Calculated properties

A sheet of TiS2 (on the lattice of HfS2) was studied in LDA, where its theoretical bandgap energy equals 0.48 eV.